Computed values

crystal; system; method; remark; activation barrier (from the adsorbed state) [eV]; transition-state energy (relative to the separated reactants) [eV]
methylated amorphous SiO2 (a model of SiOCH), with 2.8 Si-CH3 and 1.4 OH per nm²; reaction O-H* + BuCHCH2 → O-(BuCHCH2·H)* (BuCHCH2 = 1-hexene), 1.45 nm² cell; rev-vdW-DF2//r2SCAN+rVV10; "r2SCAN+rVV10 missed its lab check on barriers; one patch of a glass that a learned potential made; the slab may have a lower form"; 1.76; 1.12